At the PBE level, CoCu (P-6m2, #187) shows a formation energy of 0.15 eV per atom.
At the MACE-MPA-0 (machine-learned potential) level, In2CO (P-6m2) shows a formation energy of -0.07 eV per atom.
At the PBE level, Hf2Zr2CN3 (Imm2, #44) (remark: doubtful: it includes the strain energy of another functional's geometry) shows a formation energy of -1.64 eV per atom.
At the LDA level, Ga2SbF (P-6m2, #187) shows a formation energy of -0.63 eV per atom.